Simulation summary

aluminum (100) surface, bare before adsorption, with 9.4 × 10¹⁴ I atoms/cm² adsorbed, reaction HI(g) → I(surface) + 1/2 H2(g), 1.27 nm² slab cell | rev-vdW-DF2//r2SCAN+rVV10 (remark: r2SCAN+rVV10 missed its lab check; a rebuilt layer, which a real surface needn't reach) | mean reaction energy (from zero up to this coverage) -1.34 eV
diamond(111), with one H on each top C atom, after adsorbing 9.1 O per nm², reaction 1/2 O2(g) → O(surface), 0.88 nm² slab cell | r2SCAN+rVV10 (remark: this method missed its lab check on metals) | mean reaction energy (from zero up to this coverage) -1.85 eV | mean reaction energy (from 2.3 per nm² up to this coverage) -1.89 eV
initially bare InP(110), after adsorbing 1.4 N per nm², reaction 1/2 N2(g) → N(surface), 1.47 nm² cell | RPBE//r2SCAN+rVV10 (remark: r2SCAN+rVV10 missed its lab check on metals; a rebuilt layer, which a real surface needn't reach; this coverage is unstable against its neighbours, or a lower structure was missed) | mean reaction energy (from zero up to this coverage) 0.97 eV
clean NbN(100) surface after uptake of 15.5 H atoms/nm², reaction 1/2 H2(g) → H(surface), 0.78 nm² slab cell | rev-vdW-DF2//r2SCAN+rVV10 (remark: not checked against measurements; a rebuilt layer, which a real surface needn't reach) | mean reaction energy (from zero up to this coverage) -0.09 eV | mean reaction energy (from 10.3 per nm² up to this coverage) -0.16 eV
originally bare cubic-phase TaN(100) in which 2.6 N per nm² were replaced by 3 Cl apiece, reaction N(surface) + 3/2 Cl2(g) → 3 Cl(surface) + 1/2 N2(g), 0.77 nm² slab cell | rev-vdW-DF2//r2SCAN+rVV10 (remark: not checked against measurements; r2SCAN+rVV10's magnetism here may be an artefact; the starting surface has a lower form) | mean reaction energy (from zero up to this coverage) -5.83 eV
initially bare Ir(100), after adsorbing 13.6 I per nm², reaction I(g) → I(surface), 1.18 nm² cell | r2SCAN+rVV10 (remark: this method missed its lab check; a rebuilt layer, which a real surface needn't reach) | mean reaction energy (from zero up to this coverage) -2.32 eV
4H-SiC(000-1) surface with every top C atom bearing one H, once 6.1 H/nm² have been adsorbed, reaction H(g) → H(surface), 0.98 nm² slab cell | HSE06//r2SCAN+rVV10 (remark: r2SCAN+rVV10 missed its lab check on metals; a rebuilt layer, which a real surface needn't reach; on the hexagonally stacked one of this polytype's two terraces) | mean reaction energy (from zero up to this coverage) -2.17 eV
palladium (111) surface, bare before adsorption, with 7.6 × 10¹⁴ Br atoms/cm² adsorbed, reaction Br(g) → Br(surface), 0.79 nm² slab cell | RPBE//r2SCAN+rVV10 (remark: r2SCAN+rVV10 missed its lab check; a rebuilt layer, which a real surface needn't reach; its electronic state is in doubt; r2SCAN+rVV10's magnetism here may be an artefact) | mean reaction energy (from zero up to this coverage) -1.90 eV
fluorinated monoclinic ZrO2(001), with 7.5 bridging F per nm², after replacing 0.9 O per nm² by 2 F each, reaction O(surface) + F2(g) → 2 F(surface) + 1/2 O2(g), 1.07 nm² slab cell | RPBE//r2SCAN+rVV10 (remark: not checked against measurements; a rebuilt layer, which a real surface needn't reach) | mean reaction energy (from zero up to this coverage) -4.30 eV
gold (111) surface, bare before adsorption, with 3.4 × 10¹⁴ F atoms/cm² adsorbed, reaction 1/2 F2(g) → F(surface), 0.87 nm² slab cell | RPBE//r2SCAN+rVV10 (remark: r2SCAN+rVV10 missed its lab check) | mean reaction energy (from zero up to this coverage) -1.31 eV | mean reaction energy (from 1.1 per nm² up to this coverage) -1.28 eV
2D MoS2 (one monolayer thick) after uptake of 2.9 H atoms per nm², reaction H(g) → H(surface), 1.40 nm² slab cell | r2SCAN+rVV10 (remark: not checked against measurements; a rebuilt layer, which a real surface needn't reach) | mean reaction energy (from zero up to this coverage) -1.25 eV
clean GaAs(110) surface after uptake of 3.0 Cl atoms/nm², reaction HCl(g) → Cl(surface) + 1/2 H2(g), 1.35 nm² slab cell | RPBE//r2SCAN+rVV10 (remark: r2SCAN+rVV10 missed its lab check on metals; a rebuilt layer, which a real surface needn't reach) | mean reaction energy (from zero up to this coverage) -0.66 eV
initially bare rutile SnO2(110), after adsorbing 4.7 H per nm², reaction H(g) → H(surface), 1.29 nm² cell | RPBE//r2SCAN+rVV10 (remark: not checked against measurements; a rebuilt layer, which a real surface needn't reach; electrons probably enter the slab's conduction band, so it's sensitive to the cell and method; sensitive to the slab's thickness) | mean reaction energy (from zero up to this coverage) -3.05 eV
NH2-functionalized reconstructed α-cristobalite SiO2(101) after replacing 4.9 NH2 per square nanometre with F, reaction NH2(surface) + 1/2 F2(g) → F(surface) + 1/2 N2(g) + H2(g), 1.63 nm² slab cell | r2SCAN+rVV10 (remark: not checked against measurements; a rebuilt layer, which a real surface needn't reach; the surface is metastable, as it has a lower form) | mean reaction energy (from zero up to this coverage) -2.63 eV
(2×1) Ge(100) with H on every dimer atom, one each, after 6.3 nm⁻² of the H is displaced by Cl, reaction H(surface) + HCl(g) → Cl(surface) + H2(g), 1.28 nm² slab cell | RPBE//r2SCAN+rVV10 (remark: r2SCAN+rVV10 missed its lab check on metals) | mean reaction energy (from zero up to this coverage) -0.44 eV | mean reaction energy (from 4.7 per nm² up to this coverage) -0.35 eV
initially bare Rh(100), after adsorbing 3.5 H per nm², reaction H(g) → H(surface), 1.15 nm² cell | RPBE//r2SCAN+rVV10 (remark: r2SCAN+rVV10 missed its lab check) | mean reaction energy (from zero up to this coverage) -2.65 eV
tetragonal SrTiO3(001) with a SrO top layer, initially bare, after 9.9 HCl per nm² are adsorbed, reaction HCl(g) → HCl(surface, split or whole), 1.21 nm² slab cell | r2SCAN+rVV10 (remark: not checked against measurements; a rebuilt layer, which a real surface needn't reach) | mean reaction energy (from zero up to this coverage) -1.77 eV | mean reaction energy (from 7.4 per nm² up to this coverage) -1.23 eV
Si(100)-(2×1), with one Br on each dimer atom, after replacing 1.7 Br per nm² by F, reaction Br(surface) + 1/2 F2(g) → F(surface) + 1/2 Br2(g), 1.18 nm² cell | r2SCAN+rVV10 (remark: this method missed its lab check on metals) | mean reaction energy (from zero up to this coverage) -2.46 eV
β-Si3N4(10-10) with 4.5 NH2 and 4.5 NH per nm², after adsorbing 0.8 HCl per nm², reaction HCl(g) → HCl(surface, split or whole), 1.32 nm² cell | RPBE//r2SCAN+rVV10 (remark: not checked against measurements) | mean reaction energy (from zero up to this coverage) -1.00 eV
GaN(10-10) with 6.1 × 10¹⁴ NH2 cm⁻² replaced by Cl, starting from one NH2 per top Ga and one H per top N, reaction NH2(surface) + 1/2 Cl2(g) → Cl(surface) + 1/2 N2(g) + H2(g), 0.99 nm² slab cell | r2SCAN+rVV10 (remark: not checked against measurements) | mean reaction energy (from zero up to this coverage) -0.87 eV
tantalum (110) surface, bare before adsorption, with 9.8 × 10¹⁴ Cl atoms/cm² adsorbed, reaction HCl(g) → Cl(surface) + 1/2 H2(g), 0.92 nm² slab cell | rev-vdW-DF2//r2SCAN+rVV10 (remark: r2SCAN+rVV10 missed its lab check) | mean reaction energy (from zero up to this coverage) -2.19 eV
pristine a-InGaZnO4 after substitution of S for 7.7 O/nm², reaction O(surface) + H2S(g) → S(surface) + H2O(g), 1.16 nm² slab cell | rev-vdW-DF2//r2SCAN+rVV10 (remark: not checked against measurements; a rebuilt layer, which a real surface needn't reach; one patch of a glass that a learned potential made; the slab may be too thin) | mean reaction energy (from zero up to this coverage) -1.00 eV | mean reaction energy (from 6.0 per nm² up to this coverage) -0.90 eV
clean ZrN(100) surface after uptake of 14.3 F atoms/nm², reaction HF(g) → F(surface) + 1/2 H2(g), 0.84 nm² slab cell | RPBE//r2SCAN+rVV10 (remark: not checked against measurements; a rebuilt layer, which a real surface needn't reach; the slab may be too thin) | mean reaction energy (from zero up to this coverage) -1.43 eV
rearranged fluorinated wurtzite ZnO(10-10) with surface F, after 1.5 O/nm² are each replaced by 2 F, reaction O(surface) + F2(g) → 2 F(surface) + 1/2 O2(g), 1.34 nm² slab cell | RPBE//r2SCAN+rVV10 (remark: not checked against measurements; a rebuilt layer, which a real surface needn't reach) | mean reaction energy (from zero up to this coverage) -2.91 eV
pristine a-Al2O3 after substitution of S for 0.9 O/nm², reaction O(surface) + H2S(g) → S(surface) + H2O(g), 1.11 nm² slab cell | HSE06//r2SCAN+rVV10 (remark: not checked against measurements; one patch of a glass that a learned potential made) | mean reaction energy (from zero up to this coverage) 0.10 eV
ruthenium (10-10) surface, bare before adsorption, with 26.2 × 10¹⁴ F atoms/cm² adsorbed, reaction HF(g) → F(surface) + 1/2 H2(g), 0.92 nm² slab cell | rev-vdW-DF2//r2SCAN+rVV10 (remark: r2SCAN+rVV10 missed its lab check; a rebuilt layer, which a real surface needn't reach; its electronic state is in doubt; r2SCAN+rVV10's magnetism here may be an artefact) | mean reaction energy (from zero up to this coverage) 0.29 eV
tungsten (110) surface, bare before adsorption, with 1.2 × 10¹⁴ S atoms/cm² adsorbed, reaction H2S(g) → S(surface) + H2(g), 0.85 nm² slab cell | RPBE//r2SCAN+rVV10 (remark: r2SCAN+rVV10 missed its lab check) | mean reaction energy (from zero up to this coverage) -2.58 eV
molybdenum (100) surface, bare before adsorption, with 2.5 × 10¹⁴ Br atoms/cm² adsorbed, reaction 1/2 Br2(g) → Br(surface), 0.79 nm² slab cell | RPBE//r2SCAN+rVV10 (remark: r2SCAN+rVV10 missed its lab check; r2SCAN+rVV10's magnetism here may be an artefact) | mean reaction energy (from zero up to this coverage) -2.55 eV | mean reaction energy (from 1.3 per nm² up to this coverage) -2.58 eV
initially bare Ag(111), after adsorbing 6.9 F per nm², reaction F(g) → F(surface), 0.86 nm² cell | rev-vdW-DF2//r2SCAN+rVV10 (remark: r2SCAN+rVV10 missed its lab check) | mean reaction energy (from zero up to this coverage) -3.57 eV
copper (100) surface, bare before adsorption, with 11.8 × 10¹⁴ S atoms/cm² adsorbed, reaction 1/2 S2(g) → S(surface), 1.01 nm² slab cell | rev-vdW-DF2//r2SCAN+rVV10 (remark: r2SCAN+rVV10 missed its lab check; a rebuilt layer, which a real surface needn't reach) | mean reaction energy (from zero up to this coverage) -1.66 eV | mean reaction energy (from 7.9 per nm² up to this coverage) -1.02 eV
initially bare Nb(110), after adsorbing 3.3 S per nm², reaction S(g) → S(surface), 0.92 nm² cell | r2SCAN+rVV10 (remark: this method missed its lab check) | mean reaction energy (from zero up to this coverage) -6.87 eV
initially bare NiSi(010) surface (Pnma, shortest axis b) at an adsorbed O coverage of 7.1 nm⁻², reaction 1/2 O2(g) → O(surface), 1.13 nm² slab cell | rev-vdW-DF2//r2SCAN+rVV10 (remark: not checked against measurements; a rebuilt layer, which a real surface needn't reach; the starting surface has a lower form) | mean reaction energy (from zero up to this coverage) -3.76 eV | mean reaction energy (from 3.5 per nm² up to this coverage) -3.79 eV